compound	symmetry	theory	result
C6H2BrF3	Pc	r2SCAN+rVV10	electrons per atom (filled shells, C 2p) 2.5; band centre from the valence band top (filled shells, C 2p) -5.17 eV; electrons per atom (filled shells, H 1s) 0.7; band centre from the valence band top (filled shells, H 1s) -5.99 eV; electrons per atom (filled shells, Br 4p) 5.0; band centre from the valence band top (filled shells, Br 4p) -2.32 eV
BaTiF6	R-3m	DFT (r2SCAN)	electrons per atom (filled shells, Ba 5p) 6.0; band centre from the valence band top (filled shells, Ba 5p) -8.45 eV; electrons per atom (filled shells, Ti 3d) 1.7; band centre from the valence band top (filled shells, Ti 3d) -2.82 eV; electrons per atom (filled shells, F 2p) 5.6; band centre from the valence band top (filled shells, F 2p) -1.63 eV
Dy<sub>3</sub>NS<sub>3</sub>	Pnma	DFT (r2SCAN)	electrons per atom (filled shells, Dy 5d) 1.7; band centre from the valence band top (filled shells, Dy 5d) -2.71 eV; electrons per atom (filled shells, N 2p) 4.1; band centre from the valence band top (filled shells, N 2p) -1.23 eV; electrons per atom (filled shells, S 3p) 4.8; band centre from the valence band top (filled shells, S 3p) -2.24 eV
Nb<sub>2</sub>Ru<sub>2</sub>In	Cmcm	DFT (r2SCAN)	electrons per atom (filled shells, In 5p) 2.2; band centre from the Fermi level (filled shells, In 5p) -3.55 eV
Rb<sub>3</sub>Cu<sub>2</sub>F<sub>6</sub>	I4/mmm	r2SCAN+U	electrons per atom (filled shells, Rb 4p) 6.0; band centre from the Fermi level (filled shells, Rb 4p) -10.31 eV; electrons per atom (filled shells, Cu 3d) 9.5; band centre from the Fermi level (filled shells, Cu 3d) -2.91 eV; electrons per atom (filled shells, F 2p) 5.8; band centre from the Fermi level (filled shells, F 2p) -4.63 eV
Sr2MgGa3	Fmmm	DFT (r2SCAN)	electrons per atom (filled shells, Ga 4s) 1.3; band centre from the Fermi level (filled shells, Ga 4s) -6.19 eV; electrons per atom (filled shells, Ga 4p) 2.8; band centre from the Fermi level (filled shells, Ga 4p) -1.87 eV
orthorhombic AuTe₂Cl	Cmcm	r2SCAN+rVV10	electrons per atom (filled shells, Cl 3p) 5.6; band centre from the Fermi level (filled shells, Cl 3p) -2.85 eV
Ti<sub>3</sub>ZnAl	Cmcm	DFT (r2SCAN)	electrons per atom (filled shells, Ti 3d) 3.0; band centre from the Fermi level (filled shells, Ti 3d) -1.33 eV; electrons per atom (filled shells, Zn 3d) 9.9; band centre from the Fermi level (filled shells, Zn 3d) -7.27 eV; electrons per atom (filled shells, Al 3p) 2.9; band centre from the Fermi level (filled shells, Al 3p) -2.75 eV
orthorhombic C₃H₃AgN₂	Pbca	r2SCAN+rVV10	electrons per atom (filled shells, H 1s) 0.7; band centre from the valence band top (filled shells, H 1s) -6.89 eV
NiGa2	Fm-3m	DFT (r2SCAN)	electrons per atom (filled shells, Ni 3d) 8.9; band centre from the Fermi level (filled shells, Ni 3d) -2.17 eV; electrons per atom (filled shells, Ga 4s) 1.1; band centre from the Fermi level (filled shells, Ga 4s) -6.63 eV; electrons per atom (filled shells, Ga 4p) 2.1; band centre from the Fermi level (filled shells, Ga 4p) -3.81 eV
KOsONBr<sub>5</sub>	P-1	r2SCAN+rVV10	electrons per atom (filled shells, K 3p) 6.0; band centre from the valence band top (filled shells, K 3p) -12.22 eV; electrons per atom (filled shells, Os 5d) 5.9; band centre from the valence band top (filled shells, Os 5d) -3.22 eV; electrons per atom (filled shells, O 2p) 3.9; band centre from the valence band top (filled shells, O 2p) -6.92 eV
Mg2HfTa3N6	C2/m	DFT (r2SCAN)	electrons per atom (filled shells, Hf 5d) 2.3; band centre from the Fermi level (filled shells, Hf 5d) -4.98 eV; electrons per atom (filled shells, Ta 5d) 3.2; band centre from the Fermi level (filled shells, Ta 5d) -4.37 eV; electrons per atom (filled shells, N 2p) 4.4; band centre from the Fermi level (filled shells, N 2p) -5.33 eV